DFT results

compound	symmetry	system	theory	calculated Eg [eV]
LiRuF₆	P312, No. 149	+3% biaxial strain in the (11-20) plane	HSE06 hybrid DFT	3.6
MgCd₂S₂Te	P3m1, No. 156	at 6 GPa	HSE06 hybrid DFT	1.0
Hf3CN2	P-3m1	-	HISS+SOC	0.0
CaMgSeS	Amm2, No. 38	-2.4% uniaxial strain along [010]	HSE06 hybrid DFT	3.6